compound, system, functional, remark, result
α-cristobalite SiO2(101) slab bearing 4.9 single silanols (≡Si-OH) per square nanometer of surface, "band of the O-H stretch of hydrogen-bonded OH bonded to Hf and Si (one mode per cell) at the reacting site after the step Hf-O-H* + InMe3 → Hf-O-InMe2* + CH4 (earlier: HfCl4 binds at O-H and loses Cl as HCl, then H2O replaces the grafted group's Cl with OH, releasing HCl (three times)), simulation cell of 1.6 nm²", rev-vdW-DF2, the product may have lower forms, mean length of the stretching bonds 0.983 Å
(-111)-oriented monoclinic HfO2 with a bare surface, "band of the C-H stretch of CH3 bonded to Si (one mode per cell) at the reacting site after the step SiMe2(NMe2)2 → SiMe2(NMe2)* + NMe2*, simulation cell of 1.3 nm²", PBEsol, the product may have lower forms, mean length of the stretching bonds 1.105 Å
bare W(110), "band of the Mo-Cl stretch of Cl bonded to Mo and W (mixed with the Mo-Cl stretch of Cl bonded to Mo and two W; one mode per cell) at the reacting site before the step MoCl3* → MoCl2* + Cl* (earlier: MoCl5 dissociates at its bond to Cl, then the fragment gives Cl to the face), 1.1 nm² cell", PBEsol, "one Cl had left the Mo atom beforehand, which the equation doesn't show", mean length of the stretching bonds 2.395 Å
"Si(110), with one H on each top Si atom", "band of the antisymmetric Si-C stretch of CH3 bonded to Si (mixed with the rock of CH3 bonded to Si; 2 modes per cell) at the reacting site after the step Si-H* + SiMe3(NMe2) → Si-SiMe3* + HNMe2, 1.3 nm² cell", r²SCAN+rVV10, the product may have lower forms, mean length of the stretching bonds 1.874 Å; Cartesian force constant between the bond's two atoms (along the bond) 13.9 eV/Å²; share of the named motion in the band 58 %
"Mo(110)-(2×1)-O surface, 0.5 ML O in threefold hollows", "band of the S-H stretch of SH bonded to three Mo (one mode per cell) at the reacting site after the step H2S → SH* + H* (H2S dissociates at a bond to H), simulation cell of 1.1 nm²", rev-vdW-DF2, the product may have lower forms, mean length of the stretching bonds 1.376 Å
amorphous InGaZnO4 slab bearing 6.9 OH per square nanometer of surface, "band of the Al-O stretch of O bonded to Al, Ga and In (mixed with the In-O stretch of O bonded to Al, Ga and In; one mode per cell) at the reacting site after the step O-AlMe(OiPr)* + H2O → O-Al(OH)(OiPr)* + CH4 (earlier: AlMe2(OiPr) monomer binds at O-H and loses Me as CH4), simulation cell of 1.2 nm²", PBEsol, "one small patch, and a learned potential made the glass; the product may have lower forms", mean length of the stretching bonds 1.788 Å
hydroxylated α-Al2O3(0001) slab bearing 15.3 bridging OH per square nanometer of surface, "band of the Hf-O stretch of OH bonded to Hf (one mode per cell) at the reacting site after the step O-H* + O-Hf(OH)3* → (O)2Hf(OH)2* + H2O (earlier: HfCl4 binds at O-H and loses Cl as HCl, then H2O replaces the grafted group's Cl with OH, releasing HCl (three times)), simulation cell of 1.4 nm²", rev-vdW-DF2, the product may have lower forms, mean length of the stretching bonds 1.977 Å
uncovered GaN(10-10), "band of the antisymmetric Ga-N stretch of N bonded to three Ga and Hf (the 2nd highest in wavenumber of 3 such; 2 modes per cell) at the reacting site after the step Hf(NMe2)4 → Hf(NMe2)3* + NMe2*, simulation cell of 1.0 nm²", rev-vdW-DF2, the product may have lower forms, mean length of the stretching bonds 1.991 Å
(0001) face of beta-Si3N4 carrying 6.0 NH2 sites and 6.0 NH sites per nm², "band of the antisymmetric N-H stretch of weakly hydrogen-bonded NH2 bonded to Si (one mode per cell) at the reacting site after the step N-H* + RuCp2 → N-Ru(C5H5)* + CpH, simulation cell of 1.5 nm²", r²SCAN+rVV10, the product may have lower forms, mean length of the stretching bonds 1.010 Å; Cartesian force constant between the bond's two atoms (along the bond) 41.9 eV/Å²; hydrogen-bond length from H to N 2.21 Å
zincblende ZnS(110) surface with one H2S adsorbed per surface Zn atom and 1/3 of the molecules dissociated to SH + H, "band of the S-H stretch of SH bonded to Zn (mixed with the free S-H stretch of hydrogen-bonded SH2 bonded to Zn; one mode per cell), simulation cell of 1.2 nm²", PBEsol, -, mean length of the stretching bonds 1.358 Å
"Ru(0001), with a quarter layer of O in hcp hollows (2×2)", "band of the antisymmetric N-C stretch of CH3 bonded to N (the higher in wavenumber of 2 such; 2 modes per cell) at the reacting site after the step Ti(NMe2)4 → Ti(NMe2)3* + NMe2*, simulation cell of 1.0 nm²", rev-vdW-DF2, the product may have lower forms, mean length of the stretching bonds 1.450 Å
clean Cu(111), "band of the Mo-O stretch of O bonded to Mo (one mode per cell) at the reacting site after the step MoOCl4 → MoOCl3* + Cl*, simulation cell of 0.9 nm²", rev-vdW-DF2, the product may have lower forms, mean length of the stretching bonds 1.678 Å